DFT results

Calculations on the band of the antisymmetric C-H stretch of CH3 bonded to Al and Mo (one mode per cell) at the reacting site after the step AlMe3 → AlMe2* + Me* on uncovered (110) face of molybdenum (1.1 nm² per periodic cell) with PBEsol (remark: such values missed their lab check in r2SCAN+rVV10; the product may have lower forms) yield a harmonic wavenumber of 3023 cm-1. With rev-vdW-DF2, we obtain for the band of the torsion of OH bonded to Si (mixed with the Si-O stretch of OH bonded to Hf and Si; one mode per cell) at the reacting site after the step O-Hf(OMe)3* → O-HfH(OMe)2* + H2C=O (earlier: Hf(OMe)4 monomer binds at O-H and loses OMe as MeOH) on low-cristobalite SiO$_{2}$(101) (single-silanol coverage: 4.9 nm⁻²) (1.6 nm² per periodic cell) (remark: such values missed their lab check in r2SCAN+rVV10; the product may have lower forms) a harmonic wavenumber of 842 cm-1. Calculations on the band of the Ge-B stretch of BH2 bonded to Ge and Si (mixed with the twist of BH2 bonded to Ge and Si; one mode per cell) at the reacting site after the step BH3(g) + H* → BH2* + H2(g) (at a surface Ge atom next to Si) on H/Si(001)-(2×1) (2.4 nm² per periodic cell) with PBEsol (remark: the product may have lower forms) yield a harmonic wavenumber of 615 cm-1. With PBEsol, we obtain for the band of the antisymmetric N-C stretch of CH3 bonded to N (the higher in wavenumber of 2 such; one mode per cell) at the reacting site after the step SiMe2(NMe2)2 → SiMe2(NMe2)* + NMe2* on bare α-Al$_{2}$O$_{3}$(0001) slab (1.4 nm² per periodic cell) (remark: such values missed their lab check in r2SCAN+rVV10; other bonds also changed, which the equation doesn't show; the product may have lower forms) a harmonic wavenumber of 1192 cm-1. With PBEsol, we obtain for the band of the Ga-O stretch of OH bonded to Ga (one mode per cell) at the reacting site before the step O-AlCl2* + H2O → O-AlCl(OH)* + HCl (earlier: AlCl3 monomer binds at O-H and loses Cl as HCl) on InGaZnO$_{4}$ (amorphous, surface OH: 6.9 nm⁻²) (1.2 nm² per periodic cell) (remark: such values missed their lab check in r2SCAN+rVV10; one small patch, and a learned potential made the glass) a harmonic wavenumber of 599 cm-1. With r2SCAN+rVV10, we obtain for a loss peak (mostly the antisymmetric deformation of CH3 bonded to N) in the infrared difference spectrum (after less before, reacting groups only, field normal to the surface, 20 cm-1 line width) of the step NMe2* + H* → HNMe2 (earlier: HNMe2 dissociates at a bond to H) on uncovered (111) face of iridium (1.0 nm² per periodic cell) (remark: such values missed their lab check in r2SCAN+rVV10; the product may have lower forms) a harmonic wavenumber of 1463 cm-1. With r2SCAN, we obtain for Si on In's site next to a vacancy of In in CuAu-I ordered InGaAs2 [P-4m2] (In and Ga in alternate (001) planes (the real alloy is mostly random), charge -2, Cs symmetry, local vibrational mode: the highest of 3) a harmonic wavenumber of 360 cm-1, a harmonic wavenumber (64-site cell, one k-point) of 370 cm-1 and a harmonic wavenumber (³⁰Si in place of ²⁸Si at the defect's Si) of 350 cm-1. With rev-vdW-DF2, we obtain for the band of the rock of CH3 bonded to N (mixed with the antisymmetric deformation of CH3 bonded to N; the highest in wavenumber of 3 such; 4 modes per cell) at the reacting site after the step Hf(NMe2)4 → Hf(NMe2)3* + NMe2* on clean GaN(10$\bar{1}$0) slab (1.0 nm² per periodic cell) (remark: the product may have lower forms) a harmonic wavenumber (intensity-weighted mean) of 1223 cm-1. Calculations on N on O's site next to Sr on Hf's site in HfZrO4 [Pc] (polar orthorhombic phase, Hf and Zr in alternate (001) planes, charge +2, at a 3-fold site of O, C1 symmetry, local vibrational mode: the highest of 2) with RPBE at r2SCAN's lattice (remark: its lab check passed, but had no case like this) yield a harmonic wavenumber of 1096 cm-1. With rev-vdW-DF2, we obtain for the band of the O-H stretch of hydrogen-bonded OH bonded to two Hf (2 modes per cell) at the reacting site before the step O-H* + MoF6 → O-MoF5* + HF on hydroxylated monoclinic HfO2(-111), with 2.3 terminal OH and 2.3 bridging OH per nm² (1.3 nm² cell) (remark: such values missed their lab check in r2SCAN+rVV10; other bonds also changed, which the equation doesn't show) a harmonic wavenumber (intensity-weighted mean) of 2947 cm-1. Calculations on the band of the rock of BH2 bonded to B and N (one mode per cell) at the reacting site after the step N-H* + B2H6 → N-B2H5* + H2 on NH$_{2}$/NH-terminated β-Si$_{3}$N$_{4}$(0001) (6.0 NH$_{2}$ nm⁻², 6.0 NH nm⁻²) (1.5 nm² per periodic cell) with r2SCAN+rVV10 (remark: such values missed their lab check in r2SCAN+rVV10; the product may have lower forms) yield a harmonic wavenumber of 948 cm-1. Calculations on the band of the bend of CH bonded to two C and Ru (mixed with the C-C stretch of CH bonded to two C and Ru; the 3rd highest in wavenumber of 5 such; 6 modes per cell) at the reacting site after the step RuCp2 → C10H9Ru* + H* (RuCp2 dissociates at a C-H bond of a ring) on Ru(0001), with a quarter layer of O in hcp hollows (2×2) (1.0 nm² cell) with r2SCAN+rVV10 (remark: such values missed their lab check in r2SCAN+rVV10; the product may have lower forms) yield a harmonic wavenumber (intensity-weighted mean) of 1017 cm-1. Calculations on Ga on As's site next to S on As's site in zinc-blende GaAs [F-43m] (charge -1, Cs symmetry, further mode above the host's phonon bands: the only one, largest on a Ga with 4 Ga as neighbours) with r2SCAN yield a harmonic wavenumber of 298 cm-1. With HSE06 at r2SCAN's lattice, we obtain for the complex formed by a Si vacancy and a P substitutional on Si in 4H-SiC (4H polytype, charge -2, C1 but nearly Cs symmetry, local vibrational mode: the 2nd highest of 3 found about its light atoms, mostly of atoms other than the defect's P, in a phonon gap) (remark: its lab check passed, but had no case like this) a harmonic wavenumber of 733 cm-1. Calculations on the complex formed by a S vacancy and a N substitutional on S in 2H-MoS$_{2}$ [P6$_{3}$/mmc] (2H polytype, at the measured lattice, charge 0, Cs but nearly C3v symmetry, local vibrational mode: the highest of 3) with PBEsol yield a harmonic wavenumber of 681 cm-1. With rev-vdW-DF2, we obtain for the band of the antisymmetric Si-H stretch of SiH3 bonded to Ge (2 modes per cell) at the reacting site after the step SiH4(g) → SiH3* + H* (at the two atoms of one dimer (bare Ge and bare Ge)) on Ge(001)-(2×1) surface terminated with chlorine except at the reaction site (2.6 nm² per periodic cell) (remark: the product may have lower forms) a harmonic wavenumber (intensity-weighted mean) of 2192 cm-1.